(101)-oriented α-cristobalite SiO2 with 4.9 single surface silanol groups per square nanometer, etch step (*O)3SiBr + HF(g) → (*O)2SiBrF + *OH (HF breaking the Si-O back bond), 1.63 nm² cell by transition-state theory on rev-vdW-DF2//r2SCAN+rVV10 (remark: r2SCAN+rVV10 missed its lab check on barriers) -> log10(r/s⁻¹) for barrier crossing per vacant site from the gas at 1 Torr and 25 °C -13.2, log10(r/s⁻¹) for barrier crossing per vacant site from the gas at 1 Torr and 250 °C -6.6, log10(r/s⁻¹) for barrier crossing per vacant site from the gas at 1 Torr and 600 °C -3.0, log₁₀[k(25 °C)/s⁻¹] for reaction from the adsorbed complex -12.0, log₁₀[k(250 °C)/s⁻¹] for reaction from the adsorbed complex -1.6, log₁₀[k(600 °C)/s⁻¹] for reaction from the adsorbed complex 3.9
Si(100)-(2×1), with one H on each dimer atom, etch step (*Si)2(*SiH)SiF + HCl(g) → (*Si)(*SiH)SiClF + *SiH (HCl breaking the Si-Si back bond), 1.18 nm² cell by transition-state theory on ωB97M-V//r2SCAN+rVV10 (remark: r2SCAN+rVV10 missed its lab check on barriers) -> log10(rate/s⁻¹) per free site, from the gas at 1 Torr and 25 °C -17.5, log10(rate/s⁻¹) per free site, from the gas at 1 Torr and 250 °C -8.7, log10(rate/s⁻¹) per free site, from the gas at 1 Torr and 600 °C -3.8, log10 of the rate coefficient in s⁻¹ for crossing the activation barrier from the adsorbed state, 25 °C -12.4, log10 of the rate coefficient in s⁻¹ for crossing the activation barrier from the adsorbed state, 250 °C -1.8, log10 of the rate coefficient in s⁻¹ for crossing the activation barrier from the adsorbed state, 600 °C 3.9
Si0.5Ge0.5(100)-(2×1), with one F on each dimer atom, etch step (*Si)2GeF2 + HF(g) → (*Si)GeF3 + *SiH (HF breaking the Ge-Si back bond; once the site has reacted with 1 F2), at a site where one Ge atom starts bonded to F at 1.72, F at 1.77, Si at 2.39, Si at 2.40 Å, 1.22 nm² cell by transition-state theory on HSE06-D3(BJ)//r2SCAN+rVV10 (remark: r2SCAN+rVV10 missed its lab check on barriers; one random arrangement of the alloy) -> log10(rate/s⁻¹) per free site, from the gas at 1 Torr and 25 °C -23.4, log10(rate/s⁻¹) per free site, from the gas at 1 Torr and 250 °C -12.1, log10(rate/s⁻¹) per free site, from the gas at 1 Torr and 600 °C -6.0, log10 of the rate coefficient in s⁻¹ for crossing the activation barrier from the adsorbed state, 25 °C -19.8, log10 of the rate coefficient in s⁻¹ for crossing the activation barrier from the adsorbed state, 250 °C -5.9, log10 of the rate coefficient in s⁻¹ for crossing the activation barrier from the adsorbed state, 600 °C 1.6
(100) germanium with a 2×1 dimer reconstruction and every dimer atom singly F-terminated, etch step (*Ge)2(*GeF)GeF + HF(g) → (*Ge)(*GeF)GeF2 + *GeH (HF breaking the Ge-Ge back bond), 1.28 nm² cell by transition-state theory on r2SCAN+rVV10 (remark: this method missed its lab check on barriers) -> log10(r/s⁻¹) for barrier crossing per vacant site from the gas at 1 Torr and 25 °C -14.2, log10(r/s⁻¹) for barrier crossing per vacant site from the gas at 1 Torr and 250 °C -6.8, log10(r/s⁻¹) for barrier crossing per vacant site from the gas at 1 Torr and 600 °C -2.8, log₁₀[k(25 °C)/s⁻¹] for reaction from the adsorbed complex -13.8, log₁₀[k(250 °C)/s⁻¹] for reaction from the adsorbed complex -2.5, log₁₀[k(600 °C)/s⁻¹] for reaction from the adsorbed complex 3.5